Calculated properties

With r²SCAN+D3(BJ), we obtain for the W_{Ti}^× defect (site 1 of 2) in Ti2TaW2N5 [P3m1] (40-atom cell) a density of electronic states g(E) within roughly 0.4 eV on either side of the Fermi level of 0.382 states/eV per atom. With LDA, we obtain for Mo2CSi [P-6m2] a density of electronic states g(E) within roughly 0.4 eV on either side of the Fermi level of 0.495 states/eV per atom. Calculations on the v_{Mg}^× defect (site 2 of 4) in Mg7CuO8 [P4/mmm] (64-atom cell) with GGA-PBEsol yield a density of electronic states g(E) within roughly 0.4 eV on either side of the Fermi level of 0.147 states/eV per atom. Calculations on the Ge_{Ga} defect (site 1 of 2) in Mn5ZnGa4 [P4/mmm] (25% Ge) with LDA yield a density of electronic states g(E) within roughly 0.4 eV on either side of the Fermi level of 0.703 states/eV per atom, a spin polarization ratio near the Fermi energy of -30.16 %, a net magnetic moment of the simulation cell (spin only) of 11.38 Bohr magnetons and a largest on-site spin moment of 2.365 Bohr magnetons. Calculations on P substituting for As (site 2 of 4) in Mn4As6S3 [R3m] (1 in 12) with r²SCAN (remark: doubtful: the average over energy may be far from the value at the Fermi level itself, and can even change the other way) yield a density of electronic states g(E) within roughly 0.4 eV on either side of the Fermi level of 0.156 states/eV per atom. Calculations on the Al_{Ni} defect (site 1 of 4) in Fe2PtNi2 [P4mm] (25% Al) with GGA-PBEsol (remark: doubtful) yield a density of electronic states g(E) within roughly 0.4 eV on either side of the Fermi level of 0.996 states/eV per atom, a spin polarization ratio near the Fermi energy of -35.67 %, a net magnetic moment of the simulation cell (spin only) of 11.89 Bohr magnetons and a largest on-site spin moment of 2.688 Bohr magnetons. Calculations on Ni substituting for Ag in CaAgZnSi2 [I-4m2] (1 in 5) with GGA-PBEsol yield a density of electronic states g(E) within roughly 0.4 eV on either side of the Fermi level of 0.231 states/eV per atom. Calculations on a 2D form of Hf2VS4Te2 with GGA-PBEsol yield a density of electronic states g(E) within roughly 0.4 eV on either side of the Fermi level of 0.456 states/eV per atom, a spin polarization ratio near the Fermi energy of 55.70 % and a largest on-site spin moment of 1.275 Bohr magnetons. With r²SCAN, we obtain for Mo3Si4 [I4/mmm] a density of electronic states g(E) within roughly 0.4 eV on either side of the Fermi level of 0.249 states/eV per atom. Calculations on Sc3RhGaAl2Ge2 [Amm2] with HSE12 yield a density of electronic states g(E) within roughly 0.4 eV on either side of the Fermi level of 0.224 states/eV per atom. With GGA-PBEsol, we obtain for a vanadium-on-Zr substitution in ZrTiZnGa [I-4m2] (1 in 8) a density of electronic states g(E) within roughly 0.4 eV on either side of the Fermi level of 0.777 states/eV per atom. With HSE, we obtain for the v_{Pd}^× defect in PdZrF6 [R-3] (32-atom cell) a density of electronic states g(E) within roughly 0.4 eV on either side of the Fermi level of 0.230 states/eV per atom.